DFT results

crystal, symmetry, case, method, volume [Å³ per atom]
NaScAs2O7, C2, under biaxial strain of +1% in the (001) plane, DFT-PBEsol, 13.3
NbMoSi, Pnma, -, DFT-PBEsol, 15.2
CaZn3Se3Te, R3m, -, PET-OMAD-S (machine-learned potential), 26.5
Mg2Y6N, Fm-3m, -2.4% biaxial strain in the (001) plane, PBEsol+D3(BJ), 24.0